Computed values

* HfZrC [No. 31]: DFT-PBEsol N(E) within ~0.2 eV of E_F 0.659 states/eV per atom
* KNa2Cl3 [Immm]: WC formation energy -2.0 eV/atom
* bct C [I4/mmm], (101) surface, 4.3 Å film, hydrogen-capped: DFT (LDA) electron affinity χ 1.2 eV
* InGaAlP3 [No. 8], neutral P vacancy (next to 1 Al, 1 Ga and 2 In), 36-atom supercell: DFT-PBE (remark: doubtful) computed widest gap in the density of states around E_F 0.684 eV
* MoSeTe [P-6m2], neutral Mo vacancy (next to 6 Te), 24-atom cell, from the pure elements: DFT (r2SCAN) (remark: doubtful: it includes the strain energy of another functional's geometry) ΔE_f 3.0 eV
* Ca2GaSn [No. 38], (010) slab, 9.1-Å-thick slab: PET-OMat-S (machine-learned potential) surface energy per unit area 0.7 J/m^2
* Li6Cl4IBr [No. 65]: DFT (LDA) formation energy -2.0 eV/atom
* Pb2ZrTiO6 [No. 99], Zr-site Nb, 1 in every 4 substituted: DFT-PBE (remark: doubtful) total magnetic moment per cell 0.000 Bohr magnetons, largest local magnetic moment (spin contribution) 0.000 Bohr magnetons
* fluorite-type CoSi2 [No. 225]: LDA (VWN) DOS at E_F 0.350 states/eV per atom, avg. Fermi velocity v_F 7.459 10⁵ m/s
* alumotantite (AlTaO4), (010) slab, 11.3-Å-thick slab: DFT-PBEsol computed direct gap E_g,dir 3.427 eV
* Pt4S4TeSe3, two-dimensional structure: HSE03 (remark: doubtful) electron affinity χ 4.8 eV
* Ni2B [No. 140], B-site O, 1 in every 8 substituted: DFT-PBEsol N(E) within ~0.4 eV of E_F 0.656 states/eV per atom
* Al3P2As [No. 1], As-site S (site 1 of 2), 1 in every 4 substituted: DFT-PBE substitution energy E_sub 0.0 eV
* WRuSi [No. 157]: rev-vdW-DF2 (remark: doubtful: the average over energy may be far from the value at the Fermi level itself, and can even change the other way) N(E) within ~0.4 eV of E_F 0.864 states/eV per atom
* ZnSnSb2 [No. 160], (11-20) slab, 4.4-Å-thick slab: MACE-MPA-0 (machine-learned potential) surface energy per unit area 0.3 J/m^2
* AlIn3Ga2Sb6 [No. 1]: DFT-PBE formation energy -0.1 eV/atom